Simulation summary

free-standing Hf0.5Zr0.5O2 slab (parent phase: polar orthorhombic Pca21, orientation: (001), cation layers: 3), polar axis: c, ordering: alternate Hf and Zr planes, adsorbates: none by one-shot HSE06 on r2SCAN+rVV10 orbitals and geometries (remark: not checked against measurements; includes the effect of the field from its faces' net charge; it may have no barrier to the lower form; only metastable) => surface excess energy per unit area relative to the parent crystal, averaged over both sides 2.159 J/m^2, total energy relative to the bulk m-phase (P21/c) 1254.4 meV per cation
slab model of the cubic ZrO2 (111) surface (Fm-3m, free-standing, 5 cation layers), H2O uptake: 4 per 45 Å² per face by PBEsol on r2SCAN+rVV10 geometries (remark: not checked against measurements; the film left that phase as it relaxed, and what it became depends on the search) => slab energy in excess of the bulk crystal and free H2O at 0 K, divided by the total area of both surfaces -0.579 J/m^2, E − E_ref (ref.: bulk monoclinic P21/c with isolated H2O at 0 K) -18.2 meV per cation